First-principles data

[HSE12s] YCo2As2 (I4/mmm, #139): net magnetic moment μ = 0.6 μ_B/atom
[r2SCAN meta-GGA] MgB2S4 (I4/m, #87): elastic constant C13 = 10.11 GPa, elastic constant C33 = 188.9 GPa, elastic constant C44 = 19.76 GPa, isotropic Poisson ratio (VRH) = 0.210, polycrystalline P-wave velocity = 5.896 km s⁻¹, transverse sound velocity vt of the polycrystalline aggregate = 3.573 km s⁻¹
[rev-vdW-DF2] Hf2Sn3S4Se6 (P3m1), -0.75% biaxial strain in the (0001) plane: calculated electronic band gap = 0.3 eV
[r2SCAN meta-GGA] Cs4F3Br (Pmmm, #47): electron band mass = 0.43 mₑ